Crystal	Symmetry	Method	Result
Eu2Te4O11	C2/c	r²SCAN	per-atom electron population of the occupied Te(5p) states 1.9; mean energy of the filled tellurium 5p states measured from the valence band edge -4.26 eV; per-atom electron population of the occupied O(2p) states 4.9; mean energy of the filled oxygen 2p states measured from the valence band edge -2.59 eV
Ba₈Ga₁₀O₅(BO₃)₁₂	P1̄	r²SCAN	per-atom electron population of the occupied Ba(5p) states 5.9; mean energy of the filled barium 5p states measured from the valence band edge -10.22 eV; per-atom electron population of the occupied Ga(4s) states 0.5; mean energy of the filled gallium 4s states measured from the valence band edge -6.34 eV; per-atom electron population of the occupied Ga(4p) states 0.8; mean energy of the filled gallium 4p states measured from the valence band edge -3.97 eV
VCo2Pd	R-3m	r²SCAN	per-atom electron population of the occupied V(3d) states 3.9; centroid of the occupied V 3d PDOS (EF = 0) -2.51 eV; per-atom electron population of the occupied Co(3d) states 7.8; centroid of the occupied Co 3d PDOS (EF = 0) -2.50 eV; per-atom electron population of the occupied Pd(4d) states 9.2; centroid of the occupied Pd 4d PDOS (EF = 0) -4.10 eV
Pt₂RhGa	P4/mmm	r²SCAN	per-atom electron population of the occupied Ga(4p) states 2.1; centroid of the occupied Ga 4p PDOS (EF = 0) -4.62 eV
CsK₄ReO₆	C2/m	r²SCAN	per-atom electron population of the occupied Cs(5p) states 5.9; mean energy of the filled cesium 5p states measured from the valence band edge -7.73 eV; per-atom electron population of the occupied K(3p) states 6.0; mean energy of the filled potassium 3p states measured from the valence band edge -12.47 eV; per-atom electron population of the occupied Re(5d) states 3.8; mean energy of the filled rhenium 5d states measured from the valence band edge -4.21 eV
glaserite-type K₃ScV₂O₈	-	r²SCAN	per-atom electron population of the occupied K(3p) states 6.0; mean energy of the filled potassium 3p states measured from the valence band edge -11.29 eV; per-atom electron population of the occupied Sc(3d) states 1.2; mean energy of the filled scandium 3d states measured from the valence band edge -2.67 eV; per-atom electron population of the occupied V(3d) states 3.0; mean energy of the filled vanadium 3d states measured from the valence band edge -2.89 eV
Ag5SbO5	C2/m	r²SCAN	per-atom electron population of the occupied O(2p) states 5.1; mean energy of the filled oxygen 2p states measured from the valence band edge -3.21 eV
V4Mo3Sn	P4/mmm	r²SCAN	per-atom electron population of the occupied V(3d) states 3.9; centroid of the occupied V 3d PDOS (EF = 0) -1.80 eV; per-atom electron population of the occupied Mo(4d) states 5.4; centroid of the occupied Mo 4d PDOS (EF = 0) -2.32 eV; per-atom electron population of the occupied Sn(5s) states 1.3; centroid of the occupied Sn 5s PDOS (EF = 0) -8.84 eV
Cs₃K(SeO₃)₂	P3̄m1	r²SCAN	per-atom electron population of the occupied O(2p) states 5.0; mean energy of the filled oxygen 2p states measured from the valence band edge -1.93 eV
Ga2Al4O9	P-3c1	r²SCAN	per-atom electron population of the occupied O(2p) states 5.1; mean energy of the filled oxygen 2p states measured from the valence band edge -2.44 eV
Rb₆Ta₄S₂₅	C2/c	r²SCAN+rVV10	per-atom electron population of the occupied Rb(4p) states 6.0; mean energy of the filled rubidium 4p states measured from the valence band edge -10.46 eV; per-atom electron population of the occupied Ta(5d) states 3.7; per-atom electron population of the occupied S(3p) states 4.4; mean energy of the filled sulfur 3p states measured from the valence band edge -3.05 eV
HfNiCuSi₂	I4̄m2	r²SCAN	per-atom electron population of the occupied Si(3p) states 3.2; centroid of the occupied Si 3p PDOS (EF = 0) -4.51 eV
Mn3GaN	Pm-3m	r²SCAN	per-atom electron population of the occupied N(2p) states 4.4; centroid of the occupied N 2p PDOS (EF = 0) -6.14 eV
C16H17ClO6	C2	r²SCAN+rVV10	per-atom electron population of the occupied C(2p) states 2.7; mean energy of the filled carbon 2p states measured from the valence band edge -4.38 eV; per-atom electron population of the occupied H(1s) states 0.6; mean energy of the filled hydrogen 1s states measured from the valence band edge -4.94 eV; per-atom electron population of the occupied O(2p) states 4.5; mean energy of the filled oxygen 2p states measured from the valence band edge -3.37 eV
Fe3Ir2Pt	P4/mmm	r²SCAN	per-atom electron population of the occupied Fe(3d) states 6.5; centroid of the occupied Fe 3d PDOS (EF = 0) -3.74 eV; per-atom electron population of the occupied Ir(5d) states 8.1; centroid of the occupied Ir 5d PDOS (EF = 0) -3.44 eV; per-atom electron population of the occupied Pt(5d) states 9.1; centroid of the occupied Pt 5d PDOS (EF = 0) -3.88 eV
MoRh₆Ga	P4/mmm	r²SCAN	per-atom electron population of the occupied Ga(4p) states 2.1; centroid of the occupied Ga 4p PDOS (EF = 0) -3.96 eV
ScRhIrGa	Pmmm	r²SCAN	per-atom electron population of the occupied Ga(4s) states 1.1; centroid of the occupied Ga 4s PDOS (EF = 0) -7.80 eV; per-atom electron population of the occupied Ga(4p) states 2.3; centroid of the occupied Ga 4p PDOS (EF = 0) -3.88 eV
La₃Au₃Al	C2/m	r²SCAN	per-atom electron population of the occupied La(5d) states 2.2; centroid of the occupied La 5d PDOS (EF = 0) -2.12 eV; per-atom electron population of the occupied La(4f) states 0.2; centroid of the occupied La 4f PDOS (EF = 0) -1.96 eV; per-atom electron population of the occupied Au(5d) states 9.5; centroid of the occupied Au 5d PDOS (EF = 0) -5.08 eV
ordered Ba₀.₅Ca₁.₅Ni	C2/m	r²SCAN+rVV10	per-atom electron population of the occupied Ba(5p) states 6.0; centroid of the occupied Ba 5p PDOS (EF = 0) -13.93 eV; per-atom electron population of the occupied Ni(3d) states 9.1; centroid of the occupied Ni 3d PDOS (EF = 0) -1.64 eV
Rb₂Na₁₂Te₇	P6̄	r²SCAN+rVV10	per-atom electron population of the occupied Rb(4p) states 6.0; mean energy of the filled rubidium 4p states measured from the valence band edge -11.01 eV; per-atom electron population of the occupied Te(5s) states 1.8; mean energy of the filled tellurium 5s states measured from the valence band edge -9.39 eV; per-atom electron population of the occupied Te(5p) states 5.3; mean energy of the filled tellurium 5p states measured from the valence band edge -0.93 eV
Zr₄C₂BiS	P6̄m2	r²SCAN	per-atom electron population of the occupied Bi(6p) states 3.4; centroid of the occupied Bi 6p PDOS (EF = 0) -3.57 eV; per-atom electron population of the occupied S(3p) states 4.6; centroid of the occupied S 3p PDOS (EF = 0) -5.19 eV
Rb₆TeI₂Br₂	C2/m	r²SCAN+rVV10	per-atom electron population of the occupied Rb(4p) states 6.0; mean energy of the filled rubidium 4p states measured from the valence band edge -11.20 eV; per-atom electron population of the occupied Te(5s) states 1.8; mean energy of the filled tellurium 5s states measured from the valence band edge -8.45 eV; per-atom electron population of the occupied Te(5p) states 5.4; mean energy of the filled tellurium 5p states measured from the valence band edge -0.09 eV
K₂PuF₆	Immm	r²SCAN+U	per-atom electron population of the occupied F(2p) states 5.6; mean energy of the filled fluorine 2p states measured from the valence band edge -2.49 eV
LiMnPaO₅	C2/c	r²SCAN+U	per-atom electron population of the occupied O(2p) states 4.8; mean energy of the filled oxygen 2p states measured from the valence band edge -2.53 eV